r²SCAN with spin-orbit coupling gives LiCa3YMg3SeS7 (R3m, rhombohedral) a linear coefficient of the conduction edge's spin splitting in r2SCAN of 0.00 eV Å, a share of Rashba's pattern in the conduction edge's spins in r2SCAN of 0.00 % and a valley splitting of the valence edge in r2SCAN of 0.000 meV.